Crystal & Symmetry & Case & Method & Remark & Result \\
\hline
shandite Ni$_3$Pb$_2$S$_2$ & - & -1.5% (0001) biaxial strain & SCAN & - & E(ε) − E(0) 2.741 meV atom⁻¹; average in-plane stress (tensile positive) -1.577 GPa \\
ordered W$_{0.5}$Mo$_{0.5}$Co$_3$ & No. 187 & +1.6% (11$\bar{2}$0) biaxial strain & PET-OMat-S (machine-learned potential) & - & E(ε) − E(0) 8.196 meV atom⁻¹; average in-plane stress (tensile positive) 6.994 GPa \\
Fe6PtPd5 & P4/mmm & -2.4% uniaxial strain along [100] & EAM (force field) & - & E(ε) − E(0) 3.945 meV atom⁻¹; uniaxial stress σ (positive in tension) -4.151 GPa \\
Ge$_4$PbSi$_2$Sn & No. 82 & -2% (001) biaxial strain & GFN1-xTB (tight binding) & - & E(ε) − E(0) 6.262 meV atom⁻¹; average in-plane stress (tensile positive) -1.965 GPa \\
ordered Cd$_{0.75}$Zn$_{0.25}$Se$_{0.5}$Te$_{0.5}$ & No. 156 & -3% [0001] uniaxial strain & DFT (PBE) & - & E(ε) − E(0) 5.015 meV atom⁻¹; uniaxial stress σ (positive in tension) -1.688 GPa \\
C & Fd-3m & +3.6% biaxial strain in the (001) plane, other dimensions held & LCBOP (force field) & - & E(ε) − E(0) 48.77 meV atom⁻¹; average in-plane stress (tensile positive) 34.84 GPa \\
As$_2$GaIn$_6$P$_5$ & No. 107 & (001) in-plane biaxial strain of +2.4%, no out-of-plane cell relaxation & r2SCAN meta-GGA & - & E(ε) − E(0) 13.32 meV atom⁻¹; average in-plane stress (tensile positive) 3.938 GPa \\
ordered Sn$_{0.5}$Ge$_{0.5}$S & - & two-dimensional structure, uniaxial strain ε$_{yy}$ = +1.5%, y in-plane and ⊥ shortest lattice vector & rev-vdW-DF2 & - & E(ε) − E(0) 0.189 meV atom⁻¹; uniaxial membrane stress (negative in compression) 0.300 N/m \\
inverse perovskite InLa$_3$N & - & -1% (001) biaxial strain & MACE-MPA-0 (machine-learned potential) & - & E(ε) − E(0) 1.966 meV atom⁻¹; average in-plane stress (tensile positive) -1.194 GPa \\
kesterite Cu$_2$Se$_4$SnZn & No. 82 & -2.25% (001) biaxial strain & PBE+D3(BJ) & - & E(ε) − E(0) 4.637 meV atom⁻¹; average in-plane stress (tensile positive) -1.442 GPa \\
InS & - & two-dimensional structure, uniaxial strain ε$_{xx}$ = +1.2%, x ∥ shortest lattice vector & AM05 & - & E(ε) − E(0) 0.195 meV atom⁻¹; uniaxial membrane stress (negative in compression) 0.652 N/m \\
ordered CdS$_{0.5}$Se$_{0.5}$ & No. 156 & +2% [0001] uniaxial strain & PBE+D3(BJ) & - & E(ε) − E(0) 2.001 meV atom⁻¹; uniaxial stress σ (positive in tension) 1.248 GPa \\
ordered CdSe$_{0.5}$Te$_{0.5}$ & No. 156 & (0001) in-plane biaxial strain of +3%, no out-of-plane cell relaxation & bond-order (force field) & - & E(ε) − E(0) 17.14 meV atom⁻¹; average in-plane stress (tensile positive) 2.758 GPa \\
Ga$_2$O$_5$Si & No. 62 & (010) in-plane biaxial strain of -3%, no out-of-plane cell relaxation & MACE-MPA-0 (machine-learned potential) & - & E(ε) − E(0) 18.12 meV atom⁻¹; average in-plane stress (tensile positive) -8.828 GPa \\
ordered Sn$_{0.125}$Ge$_{0.125}$Si$_{0.75}$ & No. 160 & +1.2% (0001) biaxial strain & GFN1-xTB (tight binding) & - & E(ε) − E(0) 3.114 meV atom⁻¹; average in-plane stress (tensile positive) 1.805 GPa \\
zircon-type AsO$_4$Y & - & +0.8% [100] uniaxial strain & DFT (PBE) & - & E(ε) − E(0) 0.402 meV atom⁻¹; uniaxial stress σ (positive in tension) 1.429 GPa \\
ordered Sn$_{0.5}$Ge$_{0.5}$O & No. 129 & +1.5% (001) biaxial strain & DFT-LDA & - & E(ε) − E(0) 4.392 meV atom⁻¹; average in-plane stress (tensile positive) 3.057 GPa \\
low quartz (O$_2$Si) & - & -0.5% (0001) biaxial strain & Tersoff (force field) & - & E(ε) − E(0) 0.228 meV atom⁻¹; average in-plane stress (tensile positive) -0.538 GPa \\
LaO$_3$Y & No. 156 & -1.2% (0001) biaxial strain & PET-OMat-S (machine-learned potential) & - & E(ε) − E(0) 3.448 meV atom⁻¹; average in-plane stress (tensile positive) -3.059 GPa \\
Hf$_3$Se$_5$Te & - & two-dimensional structure, strained +2.4% along both in-plane axes & MACE-MPA-0 (machine-learned potential) & - & E(ε) − E(0) 10.32 meV atom⁻¹; average in-plane stress σ$_{2D}$ (+ tensile, − compressive) 1.560 N/m \\
A15 Nb3Ge & Pm-3n & +2% biaxial strain in the (110) plane, other dimensions held & PET-OMat-S (machine-learned potential) & - & E(ε) − E(0) 14.47 meV atom⁻¹; average in-plane stress (tensile positive) 6.347 GPa \\
CoMnNb$_2$Sb$_2$ & No. 160 & under uniaxial strain of +3% in the [11$\bar{2}$0] direction, other dimensions fixed & SevenNet-0 (machine-learned potential) & - & E(ε) − E(0) 8.715 meV atom⁻¹; uniaxial stress σ (positive in tension) 4.831 GPa \\
ordered Si$_{0.5}$Ge$_{0.5}$ & No. 166 & +0.5% [0001] uniaxial strain & DFT-LDA & - & E(ε) − E(0) 0.257 meV atom⁻¹; uniaxial stress σ (positive in tension) 0.821 GPa \\
Hf8N5 & P-4m2 & +1.2% uniaxial strain along [001] & PET-OMat-S (machine-learned potential) & - & E(ε) − E(0) 1.588 meV atom⁻¹; uniaxial stress σ (positive in tension) 2.882 GPa \\
C$_3$Cr$_2$Nb$_2$Si & No. 156 & +1% (0001) biaxial strain & PET-OMat-S (machine-learned potential) & - & E(ε) − E(0) 2.207 meV atom⁻¹; average in-plane stress (tensile positive) 3.105 GPa \\
Fe2GaP & P21 & +4.5% biaxial strain in the (001) plane & PET-OMat-S (machine-learned potential) & - & E(ε) − E(0) 29.55 meV atom⁻¹; average in-plane stress (tensile positive) 8.173 GPa \\
O$_6$Si$_2$Sn & No. 21 & (001) in-plane biaxial strain of +1.6%, no out-of-plane cell relaxation & rigid-ion Morse (force field) & - & E(ε) − E(0) 5.819 meV atom⁻¹; average in-plane stress (tensile positive) 3.385 GPa \\
pyrochlore Lu2Ti2O7 & Fd-3m & -3% biaxial strain in the (001) plane, other dimensions held & DFT (PBEsol) & - & E(ε) − E(0) 34.44 meV atom⁻¹; average in-plane stress (tensile positive) -17.18 GPa \\
CoFeMnNi & No. 25 & +1.6% (001) biaxial strain & MEAM (force field) & - & E(ε) − E(0) 5.179 meV atom⁻¹; average in-plane stress (tensile positive) 4.457 GPa \\
ScZrVMn & Pmmm & +2.25% shear strain between [100] and [010] & SevenNet-l3i5 (machine-learned potential) & not the ground state & E(ε) − E(0) 0.576 meV atom⁻¹; shearing stress 0.470 GPa \\
LaOS & No. 64 & -2.25% (001) biaxial strain & DFT (PBEsol) & - & E(ε) − E(0) 10.53 meV atom⁻¹; average in-plane stress (tensile positive) -4.042 GPa \\
O$_6$RuSr$_2$Zr & No. 87 & +3.6% (001) biaxial strain & MACE-MPA-0 (machine-learned potential) & - & E(ε) − E(0) 27.08 meV atom⁻¹; average in-plane stress (tensile positive) 8.636 GPa \\